Calculated properties

Ni60Al15O25 in amorphous form, melt-quenched, ferromagnetic initial moments / PBEsol (remark: its elements have begun to separate, so it may depend on the cell's size; a learned potential made the glass) / Al–Al distance of closest approach: 2.64 Å / shortest Al–O distance: 1.71 Å / shortest Al–Ni distance: 2.30 Å / O–O distance of closest approach: 2.30 Å / shortest O–Ni distance: 1.82 Å / Ni–Ni distance of closest approach: 2.24 Å